DFT results

Crystal; Symmetry; Case; Theory; Theoretical band gap [eV]
MgHfN2; P3m1; -; r2SCANh; 3.47
monoclinic LiYBr₄; P2/m, no. 10; +2% uniaxial strain along [010], other dimensions held; HSE06+D3; 4.38